DFT results

According to PET-OMat-S (machine-learned potential), In2BAs3 (P3m1, no. 156) has a formation energy of 0.16 eV/atom. At the revPBE level, the (11-20) surface of ferroelectric LiTaO3 (R3c) (10.2 Å film) (remark: doubtful: it includes the strain energy of another functional's geometry) shows a surface energy of 1.02 J/m2. At the r2SCAN meta-GGA level, MgZn4S5 (Imm2) shows a mean electronic relative permittivity of 5.051 and a long-wavelength refractive index (mean over directions) of 2.248. According to MEAM (force field), the (001) facet of TiN (18.9 Å slab) has a surface energy of 1.30 J/m2. According to GGA-PBE, the (001) facet of ZnTa2O6 (C2, no. 5) (5.8 Å slab) (remark: doubtful: it includes the strain energy of another functional's geometry) has a surface energy of 1.02 J/m2. According to revPBE+D3(BJ), an isolated sheet of GaTe has an electron affinity of 3.52 eV. At the PBE+D3(BJ) level, SbBr3 (R-3) shows a theoretical smallest direct gap of 2.293 eV. At the r2SCAN+D3(BJ) level, BiSbSTe2 (R3m, no. 160) (remark: doubtful: it includes the strain energy of another functional's geometry) shows a formation energy of -0.21 eV/atom. According to GGA-PBE, the (100) surface of Nb4V2C3N3 (C2/m) (4.6 Å film) has a work function of 4.12 eV. At the GGA-PBEsol level, Pb substituting for Li in layered LiCoO2 (R-3m) (1 in 7) shows a net spin moment of the cell of 1.003 μB and a largest spin moment on one atom of 0.150 μB. At the r2SCAN meta-GGA level, N-site O (next to 4 Sc and 2 Y) in Y2Sc3N5 (Immm, no. 71) (1 in every 15 substituted) shows a substitution energy of -3.15 eV. At the r2SCAN meta-GGA level, ScGaO3 (R3c, no. 161) shows a highest zone-centre vibration of the computed cell of 664.4 cm⁻¹. According to LAK, a neutral Al-on-Ga antisite in GaAlN2 (P3m1) (under +0.5% of biaxial strain in the (0001) plane, 36-atom cell, from the pure elements) (remark: doubtful: it includes the strain energy of another functional's geometry) has a formation energy of -1.91 eV. According to GGA-PBEsol, MgPb7S8 (P2/m) has a theoretical gap between filled and empty levels of 0.071 eV. At the GGA-PBEsol level, a neutral B interstitial in CsSi (Cmcm) (36-atom cell, Cs-rich) shows a formation energy of 1.54 eV. According to HSE06@PBE, an isolated sheet of WMoSe4 (Pm, no. 6) (1L) has an electron affinity of 3.30 eV.